Computed values

Within r2SCAN+rVV10, the WSeTe/molybdenum disulfide vdW heterojunction is found to have an interface binding energy of 18.0 meV/Å^2, a van der Waals gap of 3.65 Å and an interlayer dipole step of -0.140 eV.
Within r2SCAN+rVV10, the hafnium nitride iodide/In2Se3-tet vdW heterojunction is found to have an interface binding energy of 13.5 meV/Å^2, a van der Waals gap of 3.67 Å and an interlayer dipole step of -0.0740 eV.
the indium oxychloride/ZrSeS vdW heterojunction was studied in r2SCAN+rVV10, where its interface binding energy equals 10.0 meV/Å^2, its van der Waals gap equals 3.31 Å and its interlayer dipole step equals -0.0370 eV.
the magnesium iodide/tungsten ditelluride vdW heterojunction was studied in r2SCAN+rVV10, where its interface binding energy equals 12.1 meV/Å^2, its van der Waals gap equals 3.90 Å and its interlayer dipole step equals -0.0885 eV.
PtSeTe on HfSeS was studied in r2SCAN+rVV10 (remark: unreliable, as it has next to no gap), where its interface binding energy equals 14.3 meV/Å^2, its van der Waals gap equals 3.56 Å and its interlayer dipole step equals -0.133 eV.
Within r2SCAN+rVV10, the yttrium oxyiodide/germanium selenide vdW heterojunction is found to have an interface binding energy of 14.4 meV/Å^2, a van der Waals gap of 3.56 Å and an interlayer dipole step of -0.148 eV.
Within r2SCAN+rVV10, the BiBrTe/tin disulfide vdW heterojunction is found to have an interface binding energy of 11.8 meV/Å^2, a van der Waals gap of 3.60 Å and an interlayer dipole step of -0.0548 eV.
MoSi2N4 on HfS2 was studied in r2SCAN+rVV10, where its interface binding energy equals 16.8 meV/Å^2, its van der Waals gap equals 3.32 Å and its interlayer dipole step equals -0.0919 eV.